HfTiSi₂ (space group Pmc2₁), (010) slab, 5.1 Å film by vdW-DF-cx (remark: doubtful: it includes the strain energy of another functional's geometry) → specific surface energy 2.7 J m⁻²
Pt4GeSi (space group C2/m), (010) surface, 8.0 Å film by DFT-PBE → specific surface energy 1.4 J m⁻²
Zn2AsBr (space group R3m), (11-20) surface, 8.1 Å film by PBE+D3 (remark: doubtful: it includes the strain energy of another functional's geometry) → specific surface energy 0.4 J m⁻²
CdZnSe₂ (space group R3m), (11-20) slab, 10.3 Å film by AM05 (remark: doubtful: it includes the strain energy of another functional's geometry) → specific surface energy 0.3 J m⁻²
Ti4Al2CN (space group P-3m1), (10-10) surface, 7.8 Å film by DFT (LDA) (remark: doubtful: it includes the strain energy of another functional's geometry) → specific surface energy 2.9 J m⁻²
YNbO₄ (space group P2/c), (001) slab, 10.5 Å film by DFT-PBEsol → specific surface energy 1.0 J m⁻²
C11b Cr₂Al (space group I4/mmm), (100) slab, 8.9 Å film by PET-OMat-S (machine-learned potential) → specific surface energy 2.6 J m⁻²
Nb₃CN₂ (space group Immm), (001) slab, 4.7 Å film by PET-MAD-S 1.6 (machine-learned potential) → specific surface energy 2.2 J m⁻²
CoNiGeSi₃ (space group R3m), (11-20) slab, 7.7 Å film by DFT (LDA) (remark: doubtful: it includes the strain energy of another functional's geometry) → specific surface energy 1.7 J m⁻²
hexagonal close-packed Pd, (10-10) slab, 9.4 Å film by DFT-PBEsol (remark: doubtful: the cells may differ in a second way, such as a distortion that only some of them made, so their differences needn't come from the stated change) → specific surface energy 1.7 J m⁻²; vs lab value: Pd (fcc, Fm-3m): mean surface energy = 2.1 J/m²
zincblende InSb, (110) slab, 13.8 Å film by DFT-PBE (remark: doubtful: it includes the strain energy of another functional's geometry) → specific surface energy 0.3 J m⁻²
B1 AlN, (110) slab, 4.3 Å film by PBE+D4 (remark: doubtful: it includes the strain energy of another functional's geometry) → specific surface energy 4.1 J m⁻²
TiAuCu₂ (space group P4/mmm), (110) slab, 6.7 Å film by DFT-PBEsol → specific surface energy 1.5 J m⁻²
InGa₃Sb₄ (space group R3m), (11-20) slab, 6.7 Å film by DFT (LDA) (remark: doubtful: it includes the strain energy of another functional's geometry) → specific surface energy 0.6 J m⁻²
TiCoSi (space group Pnma), (010) slab, 7.3 Å film by DFT-PBEsol → specific surface energy 2.9 J m⁻²
fluorite-type CoSi₂, (111) slab, 18.6 Å film by DFT (r2SCAN) → specific surface energy 1.7 J m⁻²